DFT results

Within revTPSS, La₂O₂Se [#164] is found to have a calculated band gap Eg of 2.43 eV.